Computed values

According to HSE06, Hg_Si in 4H-SiC (4H polytype, charge +1, spin 3/2, on the hexagonal site of Si, about C3v symmetry, nucleus: C with 4 Si at 1.88 to 1.89 Å, 2.87 Å from the atom with the most spin, mean of 6 alike) has an isotropic HFCC for ¹³C of 3.88 MHz, a dipolar part of the ¹³C hyperfine interaction, (A∥ − A_iso)/2 of 2.12 MHz, a site spin magnetisation (Voronoi-cell integration) of 0.056 electrons, a s-projected spin magnetization within the atom's PAW sphere of 0.003 electrons and a p-orbital spin population in the atom's PAW sphere of 0.034 electrons.
According to HISS, a V_O+NH defect near the interface of orthorhombic-phase Hf0.5Zr0.5O2(100) on amorphous Al2O3 (d_int = 0.7 Å (in a-Al2O3, from interface #1)) (remark: one site in one model; a lower structure may be missing; not checked against measurements) has a passivation reaction energy (negative if exothermic) exchanging atoms with N2 molecules and H2 molecules (Fermi level at mid-gap of orthorhombic Hf0.5Zr0.5O2) of 1.06 eV and a passivation reaction energy (negative if exothermic) from NH3, releasing H2 (Fermi level at mid-gap of orthorhombic Hf0.5Zr0.5O2) of 2.28 eV.
At the rev-vdW-DF2 level, parallel bilayer WSi2N4, AbBcBbA BcCaCcB → AbBcBbA CaAbAaC sliding (P⊥ = 1 GPa, sites bottom → top, anions uppercase) (remark: not checked against measurements) shows a line energy of a shear domain wall in the Frenkel-Kontorova model of 1.792 eV/nm, a tensile-type domain boundary energy (Frenkel-Kontorova) of 2.986 eV/nm and a domain wall width w_tensile (FK model) of 10.86 nm.
According to rev-vdW-DF2, the band of the Hf-Cl stretch of Cl bonded to Hf (mixed with the Hf-O stretch of OH bonded to Hf and Si; the lower in wavenumber of 2 such; one mode per cell) at the reacting site after the step O-HfCl3* + MeOH → O-HfCl2(OMe)* + HCl (earlier: HfCl4 binds at O-H and loses Cl as HCl) on α-cristobalite SiO2(101) surface with 4.9 single silanol groups per nm² (1.6 nm² supercell) (remark: not checked against measurements; the product may have lower forms; less sure, as it couples to atoms that were held) has a surface-normal component of the infrared intensity per cell of 5.0 km/mol.
According to r2SCAN, yttrium impurity atoms dissolved in Mo1 N1 (Pnma) (element-rich limits at μi = μi(pure element) or where a vacancy formation energy reaches zero, other compounds neglected) (remark: this method missed its lab check; the perfect host can distort, which makes this less sure; this route is in doubt) has an activation energy for Mo-vacancy-mediated diffusion at equilibrium under Mo-rich conditions, referenced to the most stable site of 3.42 eV and a Q (V_Mo mechanism, equilibrium, N-rich, from the most stable site) of 2.39 eV.
According to ωB97M-V/SMD//B3LYP-D4, the aqueous cleavage of the Zr-N bond of Zr(OH)3-NHZr(OH)3 (a cluster model of the oxidised surface of a nitride of Zr) by HF with H3O⁺ (3 further explicit waters, etchant at 1 mol/L, its parts already together, a path on which the metal first binds the new group) (remark: this method missed its lab check; the change with temperature is unreliable; the metal has fewer neighbors than in many solids, so may react far more easily than its film; the metal may hold too few waters; ωB97M-V's barriers on metals are below measured ones; forms with a further bridge, which can be much lower, were left out) has a ΔG‡(80 °C, largest rise from reactants or any earlier minimum) of 51.7 kJ/mol and a log10 of the per-bond transition state theory rate in s⁻¹ at 80 °C with 1 M preformed etchant complex of 5.2.
At the RPBE level, BeTe (F-43m) (in tension along [110], other stresses relaxed) (remark: the same calculation in r2SCAN missed its lab check) shows a tensile σ_ideal (first true-stress peak) of 10.7 GPa.
At the r²SCAN + defect scattering theory level, C at a vacancy of Pd near Pd on Al's site in Pd2Al3 (P-3m1) (replacing one 2d Al atom) (remark: not checked against measurements; less reliable, as a host atom has left its site) shows a direction-averaged residual resistivity per atomic percent in the dilute limit of 42.7 μΩ cm per at.%, a Δρ0,a/c in the dilute limit of 33.4 μΩ cm per at.% and a Δρ0,c per at.% in the dilute limit of 61.4 μΩ cm per at.%.
According to r2SCAN, Ni-segregated Cu(001)/TiN(001) coincidence interface (solute on an Cu site, 0.9 Å from the interface, 0.83 nm²/solute, 13:9 matched surface cells, rotated 33.7°, TiN strained by 1.5%/1.5%) (remark: not checked against measurements; an idealized interface, with no sites tried inside the TiN) has a segregation energy from substitutional solution in bulk copper (negative when the solute is bound) of -0.31 eV.
At the LAK on r²SCAN geometries level, an O atom (bonded to 3 In; 2.73 Å from the defect) at an O vacancy with one H 4.0 Å away (charge -1; as H on metal; the missing O was bonded to 2 In and 2 Zn; the metals nearest to the vacant site are Ga at 1.6 Å, In at 1.6 Å, Zn at 2.1 Å, Ga at 3.2 Å and Zn at 3.4 Å) in amorphous indium gallium zinc oxide with an atomic ratio of In:Ga:Zn = 3:1:1 (remark: such values missed their lab check; a learned potential made the glass; it may ionize in a larger cell; metals trap two of the electrons, and in HSE06 such forms are almost never as stable as charge +1) shows a ¹⁷O QCC (C_Q) of 5.61 MHz.
According to r²SCAN-D4/SMD//B3LYP-D4, In-O bond breaking by acid hydrolysis (H3O⁺, aqueous) in the In(OH)2(H2O)-OIn(OH)2(H2O) cluster model of In2O3 (3 additional explicit water molecules, 1 M etchant, hydrolysis) (remark: this method missed its lab check; the change with temperature is unreliable; the metal has fewer neighbors than in many solids, so may react far more easily than its film; the metal may hold too few waters; ωB97M-V's barriers on metals are below measured ones; forms with a further bridge, which can be much lower, were left out) has a log10 k (Eyring, per bond, k in s⁻¹, 80 °C, 1 M etchant) of 6.5 and a log10 k (Eyring, per bond, k in s⁻¹, 160 °C, 1 M etchant) of 7.9.
According to r2SCAN, an O atom (bonded to 2 Ga and 1 Zn; 1.82 Å from the defect) at interstitial H (charge +1; as a hydroxyl; nearest metals Ga at 2.4 Å, Zn at 2.6 Å, Ga at 2.7 Å, Ga at 2.9 Å and Zn at 3.0 Å) in amorphous indium gallium zinc oxide with an atomic ratio of In:Ga:Zn = 1:3:2 (remark: such values missed their lab check; a learned potential made the glass) has a ¹⁷O QCC (C_Q) of 4.26 MHz and an asymmetry parameter of the nuclear quadrupole interaction of 0.78.
According to rev-vdW-DF2//r²SCAN+rVV10, Ti(NMe2)4 adsorbed on bare In0.5Ga0.5As(110) (adsorbed without dissociation, 0.51/nm²) (remark: the same calculation in r2SCAN+rVV10 missed its lab check; the alloy is an ordered stand-in) has an adsorbate binding energy Eb (more negative = stronger binding) of -1.04 eV.
At the LDA level, AlN:Sr,Hf (12.5 and 12.5 cat%, respectively), layered hexagonal structure with the layers fixed flat (fully relaxed, single Al36Sr6Hf6N48 SQS) (remark: not checked against measurements) shows an energy relative to the wurtzite-type (B4) structure of 160.5 meV per formula unit.
According to ωB97X-D3(BJ), the TS of the protolysis Co(CH2CHCH2)(CO)3(g) + H2O2(g) → Co(OOH)(CO)3(g) + CH3CHCH2(g) (on the singlet potential energy surface) has an absolute value of the imaginary frequency of 1112 1/cm and a Hirshfeld group charge Q of the atoms originating from the first reactant of -0.02 e.
According to r2SCAN, Ag migration by the vacancy mechanism in TiSi2 (Cmcm) (on Ti's site, paired with a vacancy of Ti, axes a < c < b) (remark: not checked against measurements; an upper bound; activation energies built on it missed their lab check) has an Em along [001] of 4.46 eV, an upper bound on the migration barrier within the (010) plane of 5.33 eV and a highest transition-state energy among the impurity hops, referenced to the ground-state impurity–vacancy complex of 3.27 eV.